First-principles data

* atomic C adsorbed on Ir(111) precovered with 3.9 C per nm², 1.03 nm² cell: rev-vdW-DF2 (remark: the search may have missed a lower arrangement of the layer) shortest adsorbate-to-substrate C–Ir bond distance 1.95 Å